DFT results

With DFT-PBE, we obtain for calcite-type indium borate ((0001) biaxial strain, ε = -1%) a theoretical smallest direct gap of 2.917 eV. Experimentally, unstrained LaLuO3 (perovskite, Pnma) has an optical gap of 5.6 eV. Calculations on LaLuO3 (P3m1) (+1.5% uniaxial strain along [11-20], other dimensions held) with DFT-PBE yield a theoretical smallest direct gap of 4.213 eV. With HSE06@PBE, we obtain for YLa3O6 (R-3) ((0001) biaxial strain, ε = -3%) a theoretical smallest direct gap of 5.606 eV. With DFT-PBE, we obtain for Zn4MgS5 (R3m) ((0001) plane strained biaxially by +1.5%, remaining dimensions unchanged) a theoretical smallest direct gap of 2.052 eV. With HSE03, we obtain for PbZrO3 (P4mm) a theoretical smallest direct gap of 3.495 eV. With MS2, we obtain for a sheet of SiGeS2Se2 a theoretical smallest direct gap of 0.558 eV. Calculations on TiSc2SrO6 (P4/mmm) with DFT-HSE06 yield a theoretical smallest direct gap of 1.169 eV. Calculations on MgSnO3 (magnesium metastannate) (R32) (at 5 GPa) with DFT (LDA) yield a theoretical smallest direct gap of 2.612 eV. Calculations on TiZrBa2O6 (P4/mmm) with DFT-PBE yield a theoretical smallest direct gap of 2.049 eV. With GW (G0W0@PBE), we obtain for SiZrO4 (Cmmm) (at 3 GPa) a theoretical smallest direct gap of 3.289 eV. When MgTi2O5 (Cmcm) is measured, the band gap is 3.6 eV (298 K). With DFT-PBE, we obtain for karrooite (magnesium dititanate) a theoretical smallest direct gap of 2.823 eV. Calculations on Al3P2As (P3m1) with DFT-HSE06 yield a theoretical smallest direct gap of 3.108 eV.